First-principles data

## Cs2Te (space group Pnma, #62)
r2SCAN+D3(BJ) results
remark: doubtful: it includes the strain energy of another functional's geometry
formation energy: -1.26 eV/atom
experiment: formation enthalpy = -361.42 kJ/mol (solution calorimetry)

## CrCu2FePd2Pt2 (space group C222, #21)
DFT-r2SCAN results
remark: not the ground state
formation energy: -0.23 eV/atom